Q: What does r2SCAN give for the (010) surface plane of alpha-ZnMoO4 (terminated by half a plane of O, with ZnO (out of Zn2MoO2), Mo, O, half a plane of O and 2 O beneath, from the bulk band edges)?
A: The IP is 7.9 eV.

Task: estimate the r2SCAN with HSE06 band edges result for an Al-on-Zn substitution (Al_Zn) in magnesium zinc oxide (Mg2ZnO3) (No. 36).
Answer: charge-state transition level (0/+1) referenced to the VBM 4.19 eV and charge-state transition level (0/+1) under the CBM 0.11 eV

Task: estimate the r2SCAN result for the (20-1) surface plane of vanadium oxide (V6O13) (No. 12) (terminated by half a plane of O, with V beneath).
Answer: work function φ 5.2 eV

Task: estimate the DD-RSH-CAM result for H in an interstitial position (H_i) in GeSb4S7 (No. 11).
Answer: charge-state transition level (-1/+1) referenced to the VBM 1.17 eV and charge-state transition level (-1/+1) under the CBM 0.43 eV

Q: What does r2SCAN+rVV10 give for the random-alloy phase of GaSb0.622As0.378 (No. 216)?
A: The ΔH_mix is 23.5 meV atom⁻¹, the interaction parameter of mixing Ω_mix is 0.200 eV per shared site, the calculated density is 5.53 g/cm³ and the deviation from Vegard's law, (V − V_Vegard)/V_Vegard is 0.1 %.

Q: What does r2SCAN+rVV10 with HSE06 band edges give for F on Te's site in Mg3ZnTe4 (P-43m)?
A: The charge-state transition level (-1/+1) referenced to the VBM is 1.96 eV and the charge-state transition level (-1/+1) under the CBM is 0.86 eV.

Q: What does r2SCAN+rVV10 give for the (110) surface of Cu2CdSnTe3S (Cm) (ending in half a plane of Cd over Te)?
A: The average surface energy of the two slab faces is 0.52 J/m2 and the tensile surface stress averaged over both faces and all in-plane directions is 0.3 N/m.

Q: What does HSE06 give for H in an interstitial position (H_i) in orthorhombic Sc2W3O12?
A: The charge-state transition level (0/+1) referenced to the VBM is 4.49 eV, the charge-state transition level (0/+1) under the CBM is 1.26 eV, the charge-state transition level (-1/0) referenced to the VBM is 4.53 eV and the charge-state transition level (-1/0) under the CBM is 1.21 eV.

Q: What does HSE06 give for the (120) surface of ZrMo2O8 (Pmn21) (ending in O over O, O (out of MoO), half a plane of O, MoO, Mo (out of MoO), Zr and O, from the bulk band edges)?
A: The IP is 9.9 eV.

Task: estimate the r2SCAN with HSE06 band edges result for antisite Sb on the Bi sublattice (Sb_Bi) in Bi3SbO7 (No. 2) (Wyckoff position 2i (0.26, 0.5, 0.88), at the chemical potential limit that most favours the defect) (remark: further charges may be stable).
Answer: formation energy E_f of the defect with charge +2 for a Fermi level at the top of the valence band -2.17 eV, formation energy E_f of the defect with charge +1 for a Fermi level at the top of the valence band -0.68 eV and formation energy E_f of the defect with charge 0 for a Fermi level at the top of the valence band 0.19 eV

Task: estimate the r2SCAN result for the (110) surface of RbAu (Pm-3m) (ending in RbAu over RbAu).
Answer: mean in-plane tensile surface stress 0.2 N/m

Task: estimate the r2SCAN result for the (10-11) surface plane of strontium aluminum germanide (Sr14Al8Ge3) (No. 148) (terminated by half a plane of Sr, with Sr beneath, from the bulk band edges).
Answer: IP 2.9 eV